rutile ZnF2 [P4_2/mnm], Zn-site Ag (Ag_Zn), under +1.6% of biaxial strain in the (001) plane, 25% Ag by DFT-LDA => net spin moment of the cell 1 μB, largest spin moment on one atom 0.551 μB
ordered Mg0.5Zn0.5O [P3m1], neutral Zn vacancy (V_Zn), under +1.5% of biaxial strain in the (0001) plane, 36-atom cell by DFT (PBEsol) => net spin moment of the cell 2 μB, largest spin moment on one atom 0.282 μB
B20 CoSi [P213], Al substituting for Si, 25% Al by DFT (PBEsol) => net spin moment of the cell 0.961 μB, largest spin moment on one atom 0.249 μB
Sc2ZnGeO6 [R3], O-site F (F_O) (4-fold site), 16.7% F by revPBE (remark: doubtful: the moment doesn't fit the electron count, so bands are partly filled on this k-mesh) => net spin moment of the cell 0.679 μB, largest spin moment on one atom 0.159 μB
InGa7As8 [P1], neutral Ga vacancy (site 7 of 7), 32-atom cell by PBE+rVV10L (remark: doubtful) => net spin moment of the cell 0.001 μB, largest spin moment on one atom 0.000 μB
Hf2TiSe6 [P-3m1], Ti-site vanadium, 1 in 4 by HSE06+D3(BJ)-ATM => net spin moment of the cell 1.735 μB, largest spin moment on one atom 1.725 μB
Li4H3ZnN3 [Imm2], C substituting for N (site 1 of 2), 16.7% C by revPBE => net spin moment of the cell 1 μB, largest spin moment on one atom 0.213 μB
ordered In0.4Ga0.6N [Cm], neutral N vacancy (V_N) (site 2 of 5), 30-atom cell by r2SCAN meta-GGA (remark: doubtful) => net spin moment of the cell 0.938 μB
YLuO3 [P-3m1], Lu-site Sr (Sr_Lu), 1 in 6 by DFT (PBEsol) (remark: doubtful) => net spin moment of the cell 0.184 μB, largest spin moment on one atom 0.020 μB
NaLaOSe [R3m], neutral Na vacancy (V_Na), 28-atom cell by DFT (PBE) (remark: doubtful: the moment doesn't fit the electron count, so bands are partly filled on this k-mesh) => net spin moment of the cell 0.556 μB, largest spin moment on one atom 0.076 μB
Ga5AlPAs5 [P3m1], As-site Te (Te_As) (site 4 of 5), 20% Te by DFT (PBE) (remark: doubtful) => net spin moment of the cell 0.183 μB, largest spin moment on one atom 0.032 μB
double perovskite Ba2MgWO6, neutral Ba vacancy (V_Ba), 30-atom cell by r²SCAN+rVV10 => net spin moment of the cell 2 μB, largest spin moment on one atom 0.206 μB
LuGaO3 [C2/m], neutral Lu vacancy (V_Lu), 30-atom cell by r2SCAN meta-GGA => net spin moment of the cell 3 μB, largest spin moment on one atom 0.555 μB
ordered Si0.625Ge0.375 [P-43m], Si-site In (In_Si) (next to 4 Si), 20% In by r2SCAN meta-GGA (remark: doubtful) => net spin moment of the cell 0.312 μB, largest spin moment on one atom 0.049 μB
HfZrO4 [P21/m], neutral Zr vacancy, 24-atom cell by DFT (PBEsol) (remark: doubtful) => net spin moment of the cell 0.002 μB, largest spin moment on one atom 0.001 μB
MnSiN2 [Pna2_1], Si-site Ga (Ga_Si), 1 in 8 by DFT (PBEsol) (remark: doubtful) => net spin moment of the cell 0.061 μB, largest spin moment on one atom 3.899 μB
ZnWO4 [F-43m], W-site vanadium, 12.5% V by PBE+U => net spin moment of the cell 1 μB, largest spin moment on one atom 0.265 μB
CaMgF4 [Cmmm], Mg-site Sb (Sb_Mg), 1 in 4 by revPBE+D3(BJ) => net spin moment of the cell 1 μB, largest spin moment on one atom 0.369 μB
YSb [F-43m], Y-site Zr (Zr_Y), 1 in 16 by r2SCAN meta-GGA (remark: doubtful) => net spin moment of the cell 0.496 μB, largest spin moment on one atom 0.064 μB
Sn4Ge2SeTe5 [P3m1], Sn-site In (In_Sn) (site 1 of 4), 1 in 12 by r²SCANh (remark: doubtful) => net spin moment of the cell 0.492 μB, largest spin moment on one atom 0.052 μB
InAl3O6 [R3], Pb substituting for In, 1 in 4 by DFT-LDA => net spin moment of the cell 0.959 μB, largest spin moment on one atom 0.429 μB
Na3SbO3 [I-43m], O-site P (P_O), 1 in 12 by DFT (PBE) => net spin moment of the cell 1 μB, largest spin moment on one atom 0.202 μB
ordered Sc0.25Al0.75N [P3m1], Al-site Si (Si_Al) (site 1 of 3), 1 in 12 by HSE03 (remark: doubtful) => net spin moment of the cell 1 μB
ScCuSTe [Pmm2], Sc-site Zr (Zr_Sc), 1 in 8 by DFT (PBEsol) (remark: doubtful: the moment doesn't fit the electron count, so bands are partly filled on this k-mesh) => net spin moment of the cell 0.586 μB, largest spin moment on one atom 0.102 μB
AlSb [F-43m], neutral Sb vacancy (V_Sb), 32-atom cell by r²SCAN+D4 (remark: doubtful) => net spin moment of the cell 1 μB
PbSb2O6 [P-31m], neutral Sb vacancy, 27-atom cell by r2SCAN meta-GGA (remark: doubtful) => net spin moment of the cell 0.333 μB, largest spin moment on one atom 0.043 μB
wurtzite AlN, N-site C (C_N), under +0.75% of biaxial strain in the (0001) plane, 1 in 18 by PBE+D4 (remark: doubtful) => net spin moment of the cell 1 μB
In4TeSeS2 [P3m1], Te-site Bi (Bi_Te), 1 in 4 by PBE+D3(BJ) (remark: doubtful: the moment doesn't fit the electron count, so bands are partly filled on this k-mesh) => net spin moment of the cell 0.668 μB, largest spin moment on one atom 0.184 μB
Ga2Al2As3Sb [C2], As-site Si (Si_As) (site 1 of 2), 1 in 12 by PBE+D3(BJ) (remark: doubtful) => net spin moment of the cell 0.000 μB, largest spin moment on one atom 0.000 μB
ordered AlP0.5As0.5 [Pm], As-site Te (Te_As) (site 2 of 3), 1 in 6 by HSE06 hybrid DFT (remark: doubtful) => net spin moment of the cell 0.000 μB, largest spin moment on one atom 0.000 μB
B-Ta2O5, neutral O vacancy (V_O) (site 2 of 3), 28-atom cell by r2SCAN meta-GGA => net spin moment of the cell 0.000 μB, largest spin moment on one atom 0.000 μB
Mg3ZnF8 [Pmmm], Al substituting for Mg (site 3 of 3), 1 in 9 by DFT (PBE) (remark: doubtful) => net spin moment of the cell 0.159 μB, largest spin moment on one atom 0.021 μB